Computed values

With PBEsol ΔSCF on r2SCAN+rVV10 geometries, we obtain for a surface Hf atom (bonded to 6 O, and to C of the adsorbate; 0.8 Å below the adsorbate-free surface's top heavy atom) beside intact adsorbed GaMe3 on bare monoclinic HfO2(-111) (coverage 0.76 per nm²) (remark: its lab check passed, but had no case like this; less sure for a transition metal in a compound) an E_B(Hf 4f7/2) − E_B(substrate Hf 4f7/2) of 0.05 eV.